Computed values

## tetragonal In5N2P2Sb (I-4m2), point defect V_N⁰, 30-atom supercell, elemental reference states
MACE-MPA-0 (machine-learned potential) results
E_f: -0.03 eV

## MgNi (P63/mmc), neutral Ni vacancy, 36-atom cell, Ni-rich
r2SCAN+rVV10 results
E_f: 1.12 eV